At the PBEsol level, Pt substituting for Pd (15-fold site) in V3Pd4 in Cmmm (1 in 16) shows a D(E) averaged from about 0.4 eV below to about 0.4 eV above EF of 0.876 states/eV per atom.

At the PBEsol level, a neutral Se vacancy (next to 1 Hg and 3 Zn) in HgZn2S2Se in P3m1 (36-atom cell, from the pure elements) shows a formation enthalpy of 2.33 eV.

At the r²SCAN level, a neutral niobium-on-gallium antisite in tetragonal Nb2Co2GaBi in #122 (supercell of 24 atoms) shows an avg. 1NN radial relaxation around the defect (+ outward, − inward) of 0.033 angstrom and a largest displacement magnitude among host-lattice atoms of 0.070 angstrom.

According to HSEsol, a two-dimensional crystal of monoclinic C3N2H4I in #12 (1L nanosheet) has an electron affinity of 2.52 eV.

At the PET-OMAD-S+D3(BJ) (machine-learned potential) level, rhombohedral SnSbSe3 in #148 shows a volume of 25.5 Å³/atom.

According to optPBE-vdW, copper at the niobium position in hexagonal NbB2 (1 out of 8) has a D(E) averaged from about 0.4 eV below to about 0.4 eV above EF of 0.311 states/eV per atom.

According to LDA, the (001) surface of Pt2Ni5 in I4/mmm (12.0 Å film) has a vacuum work function of 5.94 eV.

According to r2SCAN+SOC, a (11-20)-oriented surface of trigonal Ti3TaIn2C2 in #156 (4.7 Å thick film) has a D(E) averaged from about 0.2 eV below to about 0.2 eV above EF of 0.668 states/eV per atom.

According to r²SCAN, orthorhombic Li4OBrCl in #63 (remark: doubtful) has a hole effective mass mh* harmonically averaged over directions of 3.277 m_0.

According to PBEsol, monoclinic CdMg4ZnTe6 in #8 has a volume of 32.6 Å³/atom.

According to SG4, In7GaAl2P6As4 in C2 has a volume of 24.7 Å³/atom.

According to LDA, a (100)-oriented surface of tetragonal UCuSb2 in #129 (8.6 Å thick film) has a surface formation energy of 1.25 J/m2.